Calculated properties

With PBEsol, we obtain for NiHf6Ge2 [P-62m] (uniaxially strained by +1% along [0001]) an electronic DOS in a window of about ±0.2 eV centered on the Fermi energy of 0.941 states/eV per atom, a strain energy of 0.694 meV atom⁻¹ and a uniaxial tensile stress (negative in compression) of 0.924 GPa.